Simulation summary

ωB97M-V//ωB97X-D3(BJ) run on the gas-phase dissociative ionization e⁻ + PdMe2(PMe3) → PdMe2⁺ + PMe3 + 2 e⁻ (remark: not checked against measurements) finished: thermochemical threshold at 0 K = 9.45 eV
PBE0-D3(BJ)//ωB97X-D3(BJ) run on gas-phase dissociative ionization e⁻ + La(NH2)(OiPr)2 → La(NH2)(OiPr) + OiPr⁺ (rearranged) + 2 e⁻ (remark: not checked against measurements) finished: thermochemical threshold at 0 K = 10.20 eV
CCSD(T)//ωB97X-D3(BJ) run on gas-phase dissociative ionization e⁻ + HfCp(NH2)2 → Hf(NH2)2 + Cp⁺ + 2 e⁻ (remark: not checked against measurements; the spin-orbit correction may lower a closed shell slightly too much) finished: thermochemical threshold at 0 K = 12.59 eV
B2GP-PLYP-D3(BJ)//ωB97X-D3(BJ) run on the gas-phase ion-pair formation e⁻ + Nb(tBu)F4 → NbF4⁻ + tBu⁺ + e⁻ (remark: not checked against measurements) finished: thermochemical threshold at 0 K = 7.24 eV
PBE0-D3(BJ)//ωB97X-D3(BJ) run on gas-phase ion-pair formation e⁻ + Sn(NMe2)3 → Sn(NMe2)2⁻ + NMe2⁺ (rearranged) + e⁻ (remark: not checked against measurements) finished: thermochemical threshold at 0 K = 6.19 eV
r²SCAN-D4//ωB97X-D3(BJ) run on the gas-phase dissociative ionization e⁻ + Zr(OMe)4(PH3) → Zr(OMe)4 + PH3⁺ + 2 e⁻ (remark: not checked against measurements) finished: thermochemical threshold at 0 K = 9.78 eV
CCSD(T)//ωB97X-D3(BJ) run on gas-phase dissociative electron attachment e⁻ + SiMe3(nBu) → SiMe2(nBu) + CH3⁻ (remark: not checked against measurements) finished: thermochemical threshold at 0 K = 3.90 eV
PBE0-D3(BJ)//ωB97X-D3(BJ) run on the gas-phase ion-pair formation e⁻ + Mg(NMe2)2 → Mg(NMe2)⁻ + NMe2⁺ (rearranged) + e⁻ (remark: not checked against measurements) finished: thermochemical threshold at 0 K = 7.38 eV
r²SCAN-D4//ωB97X-D3(BJ) run on gas-phase dissociative ionization e⁻ + Ni(OH)(iPr-amd) → Ni(OH) + iPr-amd⁺ (rearranged) + 2 e⁻, iPr-amd: N,N'-diisopropylacetamidinato (remark: not checked against measurements) finished: thermochemical threshold at 0 K = 9.57 eV
PBE0-D3(BJ)//ωB97X-D3(BJ) run on the gas-phase ion-pair formation e⁻ + SiCl2(SMe) → SiCl2⁻ + SMe⁺ (rearranged) + e⁻ (remark: not checked against measurements) finished: thermochemical threshold at 0 K = 8.78 eV
CCSD(T)//ωB97X-D3(BJ) run on gas-phase dissociative ionization e⁻ + Hf(MeCp)Me → Hf(MeCp) + CH3⁺ + 2 e⁻ (remark: not checked against measurements; spin-contaminated) finished: thermochemical threshold at 0 K = 12.74 eV
B2GP-PLYP-D3(BJ)//ωB97X-D3(BJ) run on gas-phase ion-pair formation e⁻ + CoCp(CO)(CNMe) → CoCp(CO)⁺ + CNMe⁻ (as loosely held pieces) + e⁻, CNMe: methyl isocyanide (remark: not checked against measurements; the double hybrid and the other functionals disagree; a ground state's spin is unsure) finished: thermochemical threshold at 0 K = 10.41 eV